BN (F-43m), recoiling N atom, bonded to 4 B, 184-atom cell at 0 K, kicked about 3° off [-1-1-1], 3° from pointing at a bonded neighbour, on a line that passes 0.1 Å from the B atom 1.6 Å ahead, one trajectory after a recoil of 97.2 eV by r²SCAN molecular dynamics → kinetic energy of the struck atom (at 2.48 fs) 49.15 eV, kinetic energy of the struck atom (at 3.53 fs) 8.48 eV, kinetic energy of the struck atom (at 5.2 fs) 1.73 eV, kinetic energy of the struck atom (at 7.71 fs) 2.20 eV, kinetic energy of the struck atom (at 11.39 fs) 2.63 eV, kinetic energy of the struck atom (at 17.09 fs) 2.24 eV